First-principles data

| crystal | symmetry | case | theory | remark | net spin moment of the cell [μB] | largest spin moment on one atom [μB] |
|---|---|---|---|---|---|---|
| YSc2N3 | P-3m1 | C substituting for N (site 3 of 3), 16.7% C | PW91 | doubtful | 0.005 | 0.002 |